Simulation summary

PBEsol ΔSCF on r²SCAN+rVV10 geometries run on Mo(110) (clean surface), surface Mo atom (bonded to 10 Mo, and to In of the adsorbate; level with the adsorbate-free surface's top heavy atom; one of 3 alike) beside reacted InCl3 (split into In (on Mo) and 3 × Cl (on Mo)), θ = 0.89 nm⁻² (remark: its lab check passed, but had no case like this; other products may be lower) finished: BE(Mo 3d5/2) relative to the Fermi edge with single-line experimental calibration = 227.57 eV, binding energy offset of the molybdenum 3d5/2 photoemission peak from the substrate's own peak = -0.32 eV